[vdW-DF-C09] ZnCl2, 2D form: ionization potential = 7.9 eV
[WC] MoTlBr6 [Fm-3m]: net spin moment = 0.1 μB per atom
[MACE-MPA-0 (machine-learned potential)] BaAu5Zn [I-4m2]: softest optical mode frequency at q = 0 (negative if unstable) = 12.05 cm^-1
[r²SCAN] In2AlAs3 [I4/mmm]: unit cell dimension a = 3.927 Å, c = 16.72 Å, volumetric mass density = 6.201 g cm⁻³, average nearest-neighbor distance = 2.708 Å
[r²SCAN] ZnPb2Sn3Te5Se [Cm]: cell volume per atom = 33 Å³/atom
[r²SCAN] Mn6FeInO2 [Fm-3m], -2.4% biaxial strain in the (001) plane: net spin moment = 2.4 μB per atom
[HSE06+D3] Sb2Se2Te [R-3m], at 2 GPa: calculated smallest direct gap = 0.585 eV
[LDA] Nb2MnFeIr2Al2 [P-4m2], +1.5% biaxial strain in the (001) plane, other dimensions held: D(E) averaged from about 0.2 eV below to about 0.2 eV above E_F = 0.311 states/eV per atom, spin polarisation in the vicinity of the Fermi level = 64.38 %, largest atomic spin magnetic moment = 1.102 μ_B, ΔE vs. the undeformed cell = 10.22 meV per atom, half-trace of the in-plane stress tensor (compression negative) = 7.689 GPa
[BEEF-vdW] V5Ge [Cmmm]: E_f = -0.2 eV atom⁻¹
[PBEsol] Hf [Fm-3m]: D(E) averaged from about 0.2 eV below to about 0.2 eV above E_F = 1.419 states/eV per atom, avg. Fermi velocity v_F = 4.808 10⁵ m/s, ΔE relative to R-3m = 35.14 meV per atom
[LDA] cyclohexasulfur (S), +0.75% biaxial strain in the (0001) plane: electron band mass = 0.63 m₀
[PBEsol] Mg2ZnCoF8 [P-1], +2.25% shear strain between [100] and [001]: net spin moment = 0.2 μB per atom
[r2SCAN+D3(BJ)-ATM] InSiGe2C3N [Pm], on the lattice of GaSiGe2C3N: calculated band gap = 2.5 eV
[r2SCAN+D3(BJ)] C12H6N2O2S [P21/c], at 6 GPa (remark: doubtful: the cell isn't fully relaxed): electron band mass = 3.29 m₀
[PBEsol] Rb3AlF6 [I4/m]: electron band mass = 0.49 m₀
[B3LYP] rokühnite (H4FeO2Cl2), +3% uniaxial strain along [001], other dimensions held: largest atomic spin magnetic moment = 3.645 μ_B
[rev-vdW-DF2] Ga3Se2S [P3m1], -1.5% biaxial strain in the (0001) plane: cell volume per atom = 23 Å³/atom
[HSE06] ZnS [R3m], on the lattice of ZnSe: average nearest-neighbor distance = 2.466 Å, mean distance between the sulfur site and the 4 closest atoms = 2.469 Å
[r²SCAN] Ta4Nb3W [P4/mmm]: D(E) averaged from about 0.2 eV below to about 0.2 eV above E_F = 1.221 states/eV per atom
[PET-MAD-S 1.6 (machine-learned potential)] Ca4As2BrI [R-3m] (remark: without LO-TO splitting): highest optical phonon frequency at Γ = 240 cm^-1
[LDA] Na2TeF6 [P-31c]: E_f = -2.6 eV atom⁻¹
[LDA] ZnGaF5 [Immm] (remark: doubtful: it includes the strain energy of another functional's geometry): E_f = -2.6 eV atom⁻¹
[non-SCC DFTB+LJ (tight binding)] C8H4N2 [P21/c], at 3 GPa: harmonic mean of the directional hole effective masses = 3.543 m₀
[LMBJ] NaCd2InS4 [I-42m]: electron band mass = 0.32 m₀